Compound	Symmetry	Theory	Electron density-of-states effective mass [mₑ]	Effective DOS Nc (T = 300 K) [per cm³]	Energy distance from the lowest conduction band to the next [eV]	mh* [mₑ]	Valence-band density-of-states effective mass [mₑ]	Valence-band effective DOS at room temperature [per cm³]
BaBiSbO6	P-31c, no. 163	DFT-r2SCAN	0.55	1e+19	0.32	6.1	13	1.2e+21